Computed values

formula  system  theory  remark  barrier to domain-wall motion in the defect-free reference, same wall area [eV]
N in place of O at the 180° domain wall on (010) in polar orthorhombic (Pca21) Hf0.5Zr0.5O2  with the tetragonal pattern kept and the polar layers in register, cations ordered in planes that alternate along c, at -2% biaxial strain across the polar axis, charge -1, defect at (0.25, 0.75, 0.25) of the non-polar parent's cell, 3-fold O site, one defect per 53 Å² of wall, wall moving with oxygen staying in its cation tetrahedron  LDA on r2SCAN+rVV10 geometries  not checked against measurements  0.204
Si in place of Hf at the 180° domain wall on (010) in polar orthorhombic (Pca21) Hf0.5Zr0.5O2  with the tetragonal pattern kept and the polar layers in register, cations ordered in planes that alternate along c, at +1% biaxial strain across the polar axis, charge 0, defect at (0, 0, 0) of the non-polar parent's cell, one defect per 53 Å² of wall, wall moving with oxygen staying in its cation tetrahedron  PBEsol on r2SCAN+rVV10 geometries  not checked against measurements  0.179
vacancy of O at the 180° domain wall on (11-20) in R3c LiNbO3  Y-type domain wall, defect charge +2, position (0.25, 0.625, 0.875) referred to the paraelectric parent's rhombohedral cell, one defect per 82 Å² in the wall plane  HSE06 on r2SCAN+rVV10 geometries  not checked against measurements  0.219
Al substituting for Zn at the 180° domain wall on (21-30) in wurtzite ZnO  IDB* model, kink interval 2½ cells, step mechanism: kink motion, charge: +1, wall area per defect: 89 Å²  r2SCAN on r2SCAN+rVV10 geometries  not checked against measurements  0.486
wurtzite AlN, 180° DW, (10-10) wall plane, V_N at the wall  IDB*-type inversion domain wall (zigzag), defect in the +3 charge state, areal defect density 1/93 Å⁻², flat-wall migration  PBEsol on r2SCAN+rVV10 geometries  not checked against measurements  2.868
H in place of O at the 180° domain wall on (010) in polar orthorhombic (Pca21) Hf0.5Zr0.5O2  with the tetragonal pattern reversed and the polar layers in register, which is locally Pbca, cations ordered in planes that alternate along c, charge +1, defect at (0.25, 0.25, 0.25) of the non-polar parent's cell, 4-fold O site, one defect per 53 Å² of wall, wall moving with oxygen crossing the cation plane  r2SCAN on r2SCAN+rVV10 geometries  not checked against measurements  0.774
N in place of O at the 180° domain wall on (100) in polar orthorhombic (Pca21) ZrO2  with the tetragonal pattern reversed and the polar layers in register, charge -1, defect at (0.25, 0.75, 0.25) of the non-polar parent's cell, 3-fold O site, one defect per 51 Å² of wall, wall moving with oxygen crossing the cation plane  r2SCAN+rVV10  not checked against measurements  0.077
Ba in place of Al at the 180° domain wall on (10-10) in wurtzite AlN  the zigzag inversion boundary IDB*, charge -1, one defect per 93 Å² of wall, wall moving held flat  HSE06 on r2SCAN+rVV10 geometries  not checked against measurements  3.071
V_O at the 180° (100) domain wall in orthorhombic Pca2_1 ZrO2  with the tetragonal pattern reversed and the polar layers in register, charge +2, defect at (0.25, 0.25, 0.25) of the non-polar parent's cell, 4-fold O site, one defect per 51 Å² of wall, wall moving with oxygen crossing the cation plane  HSE06 on r2SCAN+rVV10 geometries  not checked against measurements  0.079
sodium substituted for lead at the head-to-tail 90° (101) domain boundary in tetragonal PbTiO3  charge state -1, defect at fractional coordinates (0, 0, 0) of the nonpolar parent cell, one defect per 89 Å² of domain wall  r2SCAN+rVV10  not checked against measurements; a lower bound  0.043
Ta substituting for Ga at the 180° domain wall on (10-10) in wurtzite GaN  IDB*-type inversion domain wall (zigzag), defect in the +2 charge state, areal defect density 1/99 Å⁻², flat-wall migration  r2SCAN on r2SCAN+rVV10 geometries  not checked against measurements  3.418
Li substituting for Al at the 180° domain wall on (11-20) in wurtzite AlN  armchair IDB with a defect of charge -2 per 107 Å² of wall, coherent flat-wall migration  PBEsol on r2SCAN+rVV10 geometries  not checked against measurements  1.873